First-principles data

compound	space group	case	functional	remark	result
CsPbBr<sub>3</sub>	Cmcm	Cl atom occupying a Br lattice site (4-fold site), substitution level 1/18	r2SCAN	-	a 4.509 Å; b lattice parameter 14.96 Å; length of lattice vector c 11.48 Å; average nearest-neighbor distance at the 2-coordinate dopant site 2.919 Å; change in average atomic volume -0.508 %
rutile VO<sub>2</sub>(110) surface	P4<sub>2</sub>/mnm	slab thickness = 12.8 Å	PBEsol	-	surface energy γ 0.4 J m-2
Ta<sub>2</sub>W<sub>2</sub>O<sub>11</sub>	R-3m	Hf atom occupying a Ta lattice site, substitution level 1/4	LDA	-	net μ<sub>spin</sub> per cell 1 μB; largest atomic spin magnetic moment 0.241 μB
YAg4Al8	C2/m	neutral Al vacancy (14-fold site), 26-atom cell	PBEsol	-	density of states N(E) averaged over approximately E<sub>F</sub> ± 0.4 eV 0.284 states/eV per atom
PbB<sub>2</sub>ZrO<sub>6</sub>	R-3	neutral B interstitial, 30-atom cell, μ<sub>i</sub> = μ<sub>i</sub>(pure element)	HSE06	-	formation enthalpy 3.9 eV
La2WO6	Pmn21	(010) surface, 8.8 Å film	TASK	-	E<sub>vac</sub> − E<sub>VBM</sub> 6.5 eV
CaGa2Sn	Pnma	(100) surface, 10.7 Å film	PBEsol	-	surface energy γ 0.7 J m-2
BaRh<sub>3</sub>B<sub>2</sub>	P6/mmm	-	HISS	-	density of states N(E) averaged over approximately E<sub>F</sub> ± 0.4 eV 0.181 states/eV per atom
Cs<sub>2</sub>SnBr<sub>2</sub>Cl<sub>4</sub>	I4/mmm	Te atom occupying a Br lattice site, substitution level 1/8	DD-r2SCANH	-	theoretical HOMO-LUMO energy gap ΔE<sub>HL</sub> 3.027 eV; net μ<sub>spin</sub> per cell 1 μB; largest atomic spin magnetic moment 0.642 μB
Mg<sub>5</sub>Sc<sub>3</sub>	Cmmm	-	LDA	-	density of states N(E) averaged over approximately E<sub>F</sub> ± 0.4 eV 0.922 states/eV per atom
Zr<sub>2</sub>Ti<sub>2</sub>CrN<sub>5</sub>(110) surface	I4mm	slab thickness = 8.7 Å	r2SCAN	not the ground state	density of states N(E) averaged over approximately E<sub>F</sub> ± 0.2 eV 0.310 states/eV per atom; DOS spin polarization near E<sub>F</sub> -17.31 %; largest atomic spin magnetic moment 3.021 μB
MgSc<sub>2</sub>SnSi	Pmc2<sub>1</sub>	-	PBEsol+SOC	-	density of states N(E) averaged over approximately E<sub>F</sub> ± 0.4 eV 0.464 states/eV per atom
Li3As	P63/mmc	(0001) surface, 11.7 Å film	PET-MAD-S 1.6+D3(BJ) (machine-learned potential)	-	surface energy γ 0.7 J m-2
NiMoB	P4/nbm	-	PET-OMat-S (machine-learned potential)	-	G<sub>Hill</sub> 103.7 GPa; Hill-averaged Young's modulus 274.1 GPa; elastic stiffness constant C<sub>11</sub> 400.7 GPa; elastic stiffness constant C<sub>12</sub> 188.4 GPa; elastic stiffness constant C<sub>13</sub> 193.4 GPa; elastic stiffness constant C<sub>33</sub> 351.1 GPa
Na<sub>2</sub>CN<sub>2</sub>(100) surface	C2/m	slab thickness = 14.2 Å	r2SCAN	-	E<sub>vac</sub> − E<sub>VBM</sub> 4.2 eV
CuNi<sub>5</sub>Ag<sub>6</sub>Al<sub>4</sub>	Fmm2	-	PBEsol	-	density of states N(E) averaged over approximately E<sub>F</sub> ± 0.4 eV 0.498 states/eV per atom; G<sub>Hill</sub> 44.07 GPa; Hill-averaged Young's modulus 120.4 GPa; highest Γ-point phonon frequency of the simulation cell 322.5 cm⁻¹; mixing enthalpy with respect to Pmm2 Cu<sub>3</sub>Ag<sub>3</sub>Al<sub>2</sub> and Pmm2 Ni<sub>3</sub>Ag<sub>3</sub>Al<sub>2</sub> -4.74 meV per atom; Voigt-Reuss-Hill Poisson ratio ν<sub>VRH</sub> 0.366